{"formula": "reaction SiBr3CH3* → SiBr3* + CH3* on Si/Ti-terminated C54-TiSi2(131) (axes a < b < c)", "xc": "RPBE//rev-vdW-DF2", "remark": "not checked against measurements", "reaction energy (each species adsorbed separately) [eV]": -0.80}
{"formula": "amorphous indium gallium zinc oxide with an atomic ratio of In:Ga:Zn = 2:1:2", "case": "O atom (neighbours Zn at 1.96 Å (which has 4 O), Zn at 2.09 Å (4 O), In at 2.18 Å (5 O), In at 2.20 Å (5 O)), defect-free, quenched sample 5", "xc": "HSE06 ΔSCF on r2SCAN geometries", "remark": "not checked against measurements; a learned potential made the glass", "core-level O 1s binding-energy shift (relative to its element's mean in the defect-free film) [eV]": -0.20}